First-principles data

With DFT (PBEsol), we obtain for ordered Li$_3$OCl$_{0.5}$Br$_{0.5}$ [No. 123] a static dielectric constant of 13.6. With PET-MAD-S 1.6 (machine-learned potential), we obtain for simple cubic elemental antimony (initial structure: P21/m) a bulk modulus of 53 GPa. Experiment gives Sb (R-3m) a bulk modulus of 42 GPa (298 K). With HSE06 hybrid DFT, we obtain for AlSi$_2$TaO$_8$ [No. 119] (using the ScSi$_2$TaO$_8$ cell parameters) a computed band gap of 5.16 eV. Calculations on VZr$_3$O$_8$ [No. 221] with r2SCAN meta-GGA yield a formation energy of -3.27 eV per atom.